DFT results

Within WC, the (10$\bar{1}$0) facet of Sc$_{4}$Rh$_{2}$CuZn in #166 (3.9 Å slab) (remark: doubtful: it includes the strain energy of another functional's geometry) is found to have a surface energy per unit area of 1.75 J/m2.
the Na2ThF6(10-10) surface in P321, No. 150 (10.4 Å thick) was studied in PET-MAD-S 1.6+D3(BJ) (machine-learned potential), where its surface energy per unit area equals 0.49 J/m2.
Within PBEsol, the (11$\bar{2}$0) facet of SrRhAs in #194 (8.3 Å slab) is found to have a surface energy per unit area of 1.04 J/m2.
Within N12, the (11$\bar{2}$0) facet of RbGaSbH in #156 (8.7 Å slab) (remark: doubtful: it includes the strain energy of another functional's geometry) is found to have a surface energy per unit area of 0.30 J/m2.
Within PBEsol, the (0 0 1) facet of RuNi$_{5}$ in #59 (10.0 Å slab) is found to have a surface energy per unit area of 2.94 J/m2.
Within HISS, the (1 0 0) facet of PdGeBi in #12 (8.8 Å slab) (remark: doubtful: it includes the strain energy of another functional's geometry) is found to have a surface energy per unit area of 0.48 J/m2.
Within PBEsol, the (1 1 0) facet of VMn$_{2}$Co in #225 (4.0 Å slab) (remark: doubtful) is found to have a surface energy per unit area of 2.81 J/m2.
The (1 0 0) facet of BaZnP in #12 (11.4 Å slab) was studied in PET-MAD-S 1.6 (machine-learned potential), where its surface energy per unit area equals 0.77 J/m2.
The (1 1 0) facet of ordered Ta$_{1.5}$Nb$_{0.5}$Mo in #123 (9.1 Å slab) was studied in PET-OMat-S (machine-learned potential), where its surface energy per unit area equals 2.40 J/m2.
Within PBEsol, the (1 0 0) facet of CoCu$_{8}$ in #139 (11.3 Å slab) is found to have a surface energy per unit area of 1.98 J/m2.
Within MACE-MPA-0 (machine-learned potential), the (0 0 1) facet of RhSbS in #198 (6.0 Å slab) is found to have a surface energy per unit area of 0.83 J/m2.
The (0 1 0) facet of magnesium sesquicarbide in #12 (14.0 Å slab) was studied in N12, where its surface energy per unit area equals 0.69 J/m2.